{"compound": "(001)-oriented monoclinic BaTiS₄ surface", "space_group": "C2/c", "system": "d_slab = 13.9 Å", "method": "HSE", "electron affinity (EA) [eV]": 3.5}
{"compound": "SrO₂", "system": "(100) film, approximately 10 Å thick, with Se on the outermost O sites", "method": "r²SCAN", "remark": "doubtful: the cell isn't fully relaxed", "electron affinity (EA) [eV]": 3.6}
{"compound": "(010)-oriented orthorhombic Ca₂SnSe₄ surface", "space_group": "Pbam", "system": "d_slab = 17.5 Å", "method": "DFT-LDA", "electron affinity (EA) [eV]": 4.9}
{"compound": "(100)-oriented tetragonal Na₂CdSnS₄ surface", "space_group": "I-4", "system": "d_slab = 16.1 Å", "method": "r²SCAN", "electron affinity (EA) [eV]": 4.0}
{"compound": "(110)-oriented NaCl-type LiI surface", "system": "d_slab = 4.2 Å", "observed": "LiI (Fm-3m): electron affinity 1.4 eV", "method": "sX-LDA", "electron affinity (EA) [eV]": 2.4}
{"compound": "(100)-oriented triclinic Pb₂Sn₂S₃Te surface", "space_group": "P-1", "system": "d_slab = 20.7 Å", "method": "optPBE-vdW", "remark": "doubtful: the cells may differ in a second way, such as a distortion that only some of them made, so their differences needn't come from the stated change", "electron affinity (EA) [eV]": 4.5}
{"compound": "(11-20)-oriented rhombohedral InAl₄AsSb₄ surface", "space_group": "R3m", "system": "d_slab = 8.7 Å", "method": "GGA-PBEsol", "electron affinity (EA) [eV]": 4.2}
{"compound": "orthorhombic GeO", "space_group": "Pmn2₁", "system": "sheet, N = 4 layers", "method": "rVV10", "electron affinity (EA) [eV]": 3.4}
{"compound": "Bi2Sb2S3Te3", "space_group": "P2/m", "system": "sheet, 2 layers", "method": "HISS", "electron affinity (EA) [eV]": 4.8}
{"compound": "trigonal InGeTe₃", "space_group": "P-31m", "system": "sheet, thickness 1 layer", "method": "HSE06+D3(BJ)", "electron affinity (EA) [eV]": 4.1}
{"compound": "(110)-oriented cubic NaSrAs surface", "space_group": "F-43m", "system": "d_slab = 10.1 Å", "method": "SOGGA", "electron affinity (EA) [eV]": 2.6}
{"compound": "(010)-oriented monoclinic Cd₄ZnSeTe₄ surface", "space_group": "Cm", "system": "d_slab = 8.9 Å", "method": "r²SCAN", "electron affinity (EA) [eV]": 3.7}